At the RPBE//rev-vdW-DF2 level, the reaction Ru(C2H5)Cp(CO)2* → Ru(CH3CH)Cp(CO)2* + H* on Ru(0001) precovered with 7.5 CO per nm² (1.59 nm² cell) shows an apparent activation energy relative to the gas-phase reactant of 2.07 eV and a difference in gas-referenced transition-state energy between the covered and clean surfaces (covered − clean) of 1.95 eV.

According to HSE, Sr$_{Hf}$-Sr$_{Hf}$ in HfO$_2$ in Pca2$_1$ (most stable geometry for each charge state) (remark: the supercell may bias an open shell's anisotropy; not checked against measurements) has a lowest eigenvalue of the elastic dipole tensor in charge state 0 (positive for lattice expansion) of 29.0 eV, a middle principal value of the elastic dipole tensor P$_{ij}$ at q = 0 (positive = expands the crystal) of 40.4 eV and a highest principal component of the elastic dipole tensor, P$_{max}$ (charge state 0, positive for expansion of the host) of 45.8 eV.

According to PBEsol on HSE06 geometries, the point defect Sc$_{Al}$ in alpha-Al$_2$O$_3$ (charge +1, spin 1/2, about C1 symmetry, nucleus: Al with 6 O at 1.84 to 1.97 Å, 1.92 Å from the atom with the most spin) (remark: the sign means little, as η is near 1) has an aluminum-27 nuclear quadrupole coupling eQV_zz/h of 1.91 MHz.

At the BEEF-vdW on rev-vdW-DF2 geometries level, an ordered monolayer of the thiol C18H38S (R-SH → RS* + H*, R = octadecyl, H* on a surface anion) on adsorbate-free wurtzite-structure ZnO(10-10) (remark: not checked against measurements; a small difference, which magnifies errors) shows a differential reaction energy per molecule from 3.98 to 4.47 molecules/nm² (negative = favorable) of -1.3 eV.

According to rev-vdW-DF2, Al(CH3CH(CH2)CH3)(MeCp) adsorbed on Al-terminated D023-ZrAl3(110) (remark: some starts fell apart, so it may be short-lived) has a shortest Al(adsorbate)–Al(surface) bond length of 2.86 Å, a nearest-neighbour Al_ads–Zr_surf distance of 2.87 Å, a nearest-neighbour C_ads–Al_surf distance of 2.31 Å, a longest Al-C bond length in the adsorbate of 2.53 Å and a longest C-C bond length in the adsorbate of 1.54 Å.

According to DFT-LDA, polar orthorhombic (Pca21) ZrO2 with In on 6.25% of the cation sites and compensating vacancies on 1.56% of the O sites ((111) film at -2% biaxial strain, one quasi-random Zr30In2O63 cell, lowest unconstrained path found for polarization reversal in 32 formula units) (remark: not checked against measurements) has an energy barrier to polarisation reversal, ΔE$_b$ of 13.5 meV per formula unit.

At the r2SCAN+rVV10 on rescaled rev-vdW-DF2 geometries level, N diffusing outward at the Ti(0001) surface (N areal density 1.9 nm⁻², from the energetically preferred site 2.15–4.3 Å below the surface to that in the top 2.15 Å) (remark: the same calculation in rev-vdW-DF2 missed its lab check; magnetic, but relaxed without spin) shows an E$_a$ (overall, without ZPE) of 2.37 eV.

According to LDA on PBEsol geometries, Mg randomly substituted for Rh in Rh in Fm-3m (2.9 defects per 100 lattice sites) has a Fermi-level DOS per atom of 1.2 states/(eV atom).

At the r2SCAN with a full core hole level, an O atom (neighbours Zn at 1.87 Å (which has 4 O), Zn at 1.97 Å (4 O), Zn at 2.03 Å (4 O), In at 2.23 Å (5 O); 3.72 Å from the defect) at an O vacancy (charge +2; the missing O was bonded to 1 In and 3 Zn; nearest metals Zn at 2.0 Å, Zn at 2.0 Å, In at 2.4 Å, Zn at 2.5 Å and Zn at 2.9 Å) in amorphous multicomponent oxide with In, Ga and Zn cations in a mole ratio of 1:3:6 (1 eV broadening, energies calibrated against the measured ZnO peak) (remark: such values missed their lab check; a learned potential made the glass) shows a X-ray absorption onset E$_{onset}$ at the O K edge (0.25 Mb criterion) of 531.75 eV, a centroid energy of the O K-edge absorption spectrum between 528 and 548 eV of 538.66 eV, a photon energy of the 1st of 4 absorption maxima at the oxygen K edge of 533.9 eV, a hν at the 2nd of 4 O K-edge absorption maxima of 535.9 eV, an O K-edge absorption peak energy (3rd of 4 peaks) of 537.7 eV and an O K-edge XANES peak energy (peak 4 of 4) of 543.2 eV.

At the PBEsol ΔSCF on r2SCAN+rVV10 geometries level, an O atom (in HO2; bonded to H and O; donating an H bond to O) of reacted O2 (turned into HO2 (with H from the slab, on C)) on (101) surface of α-cristobalite SiO$_2$ with OCH$_3$ at a coverage of 4.9 nm⁻² (at a coverage of 0.61/nm²) (remark: its lab check passed, but had no case like this; other products may be lower; less sure, as electrons probably drifted into a level that the hole pulls down) shows an O 1s BE (vs. E$_{vac}$ of the adsorbate-free surface, one-point calibration to experiment) of 538.16 eV and a binding energy offset of the oxygen 1s photoemission peak from the substrate's own peak of 1.30 eV.

According to HSE06-D3(BJ)//r2SCAN+rVV10, the reaction Cu* + Cl* + Hacnac(g) → Cu vacancy + Cu(acnac)(g) + HCl(g) (acnac = 4-iminopent-2-en-2-olate) at a top Cu atom (originally bonded to 3 Cl) on CuCl (110) surface (surface unit cell of 1.60 nm²) (remark: r2SCAN+rVV10 missed its lab check on which materials etch; the whole slab distorted, so it may not be the real surface) has a net reaction energy per atom removed of 3.15 eV.

At the r²SCAN level, an H atom (neighbours In at 1.89 Å (which has 4 O), In at 2.01 Å (5 O); nearest O at 2.40 and 2.51 Å) at an O vacancy holding one H (charge -1; as H on metal; the missing O was bonded to 1 In and 2 Ga; nearest metals Ga at 1.6 Å, In at 1.7 Å, Ga at 2.2 Å, Ga at 3.3 Å and In at 3.4 Å) in amorphous InGaO_x (In/Ga = 1/5) (remark: such values missed their lab check, which had only other elements; a learned potential made the glass; metals trap two of the electrons, and in HSE06 such forms are almost never as stable as charge +1; includes a lasting rearrangement of the glass) shows a ²H quadrupole coupling C_Q (eQV_zz/h) of 0.036 MHz and a η$_Q$ of 0.80.